Computed values

r²SCAN predicts that NiPd3Mn4 in No. 69 has a density of states within about 0.4 eV of the Fermi level of 0.346 states/eV per atom, a spin polarisation near the Fermi level of -22.00 % and a largest spin moment on one atom of 4.141 μB. r²SCAN predicts that Si substituting for Ge (next to 3 Pd) in La2PdCuGe2 in P-6m2 (5.56% Si) (remark: doubtful) has a density of states within about 0.4 eV of the Fermi level of 0.551 states/eV per atom. GGA-PBEsol gives a neutral rhodium vacancy in perovskite-type Rh3TbB (35-atom host supercell) a density of states within about 0.4 eV of the Fermi level of 1.776 states/eV per atom, a spin polarisation near the Fermi level of -77.31 %, a net spin moment of the cell of 45.08 μB and a largest spin moment on one atom of 6.042 μB. HSE06 gives a neutral tin vacancy (site 3 of 3) in Sn3Ge7Si6 in No. 8 (32-atom host supercell) a density of states within about 0.4 eV of the Fermi level of 0.102 states/eV per atom. r²SCAN gives Si substituting for Sn in Ba5In2Sn in Fmmm (1 in 4) a density of states within about 0.4 eV of the Fermi level of 0.938 states/eV per atom. r²SCAN gives a substitutional vanadium impurity at the platinum site in CuAu-I-type MnPt (site fraction 1/16) a density of states within about 0.4 eV of the Fermi level of 0.444 states/eV per atom, a spin polarisation near the Fermi level of 9.68 %, a net spin moment of the cell of 2.539 μB and a largest spin moment on one atom of 3.766 μB. OFR2 predicts that a substitutional gold impurity at the platinum site (site 2 of 4) in ZnPt9Hf2 in No. 123 (site fraction 1/18) has a density of states within about 0.4 eV of the Fermi level of 0.445 states/eV per atom. r²SCAN gives a substitutional silicon impurity at the boron site (next to 3 As and 1 P) in B4NP2As in No. 8 (site fraction 1/16) a density of states within about 0.4 eV of the Fermi level of 0.119 states/eV per atom. optB88-vdW predicts that Y2SiSe in No. 123 has a density of states within about 0.4 eV of the Fermi level of 0.264 states/eV per atom. SCAN+rVV10 predicts that a neutral Nb vacancy in Ta5NbN3 in R3 (36-atom cell) has a density of states within about 0.4 eV of the Fermi level of 0.389 states/eV per atom. LAK predicts that WSiC2 in No. 160 has a density of states within about 0.4 eV of the Fermi level of 0.336 states/eV per atom. optB86b-vdW gives Al3Mn in No. 69 a density of states within about 0.4 eV of the Fermi level of 0.441 states/eV per atom, a spin polarisation near the Fermi level of -5.93 % and a largest spin moment on one atom of 1.793 μB. r2SCAN+D3(BJ)-ATM gives a neutral Pd vacancy (site 3 of 4) in YNb2Pd9 in I4/mmm (24-atom cell) a density of states within about 0.4 eV of the Fermi level of 0.424 states/eV per atom. HSE06 predicts that a substitutional scandium impurity at the niobium site (site 4 of 4) in RhNb15 in No. 221 (site fraction 1/30) has a density of states within about 0.4 eV of the Fermi level of 0.955 states/eV per atom. GFN1-xTB (tight binding) predicts that a neutral germanium vacancy (site 3 of 10) in Ge10Si3C3 in No. 156 (48-atom host supercell) (remark: doubtful: a label or description may not fit the structure that was computed) has a density of states within about 0.4 eV of the Fermi level of 0.227 states/eV per atom. TM gives Rh2HgPdO6 in No. 65 a density of states within about 0.4 eV of the Fermi level of 0.651 states/eV per atom.